DFT results

Ta4BP (I422, #97)
functional: PBEsol
density of states within about 0.4 eV of the Fermi energy: 0.469 states/eV per atom
E_mix (ref. Ta2B and Ta2P, both I4/mcm): -21.23 meV atom⁻¹

Y4AgSeS2 (P2/m, #10), Ag_{Se} (q = 0) defect, 32-atom cell
functional: r2SCAN
density of states within about 0.4 eV of the Fermi energy: 0.514 states/eV per atom

Ti3GeN (Cmcm, #63), N_{i} (q = 0) defect, 30-atom cell
functional: r2SCAN
density of states within about 0.4 eV of the Fermi energy: 0.502 states/eV per atom

Pt7In intermetallic (Fm-3m, #225)
functional: HSE06
density of states within about 0.4 eV of the Fermi energy: 0.790 states/eV per atom

Mg2Au4AgAl (R-3m), neutral Mg-on-Al antisite, 32-atom cell
functional: vdW-DF2
density of states within about 0.4 eV of the Fermi energy: 0.263 states/eV per atom

Sr3NiAl3Ge2 (strontium nickel aluminum germanide) (P31m, #157), Vac_{Al} (q = 0) defect, 27-atom cell
functional: r2SCAN
density of states within about 0.4 eV of the Fermi energy: 0.448 states/eV per atom

Sr3CaAu8Al4 intermetallic (Imm2, #44)
functional: PBEsol
density of states within about 0.4 eV of the Fermi energy: 0.442 states/eV per atom
E_mix (ref. CaAu2Al and SrAu2Al, both P63/mmc): 9.379 meV atom⁻¹

La3Ni8Sn (Cm), neutral Ni vacancy (site 4 of 4), 36-atom cell
functional: r2SCAN
density of states within about 0.4 eV of the Fermi energy: 0.714 states/eV per atom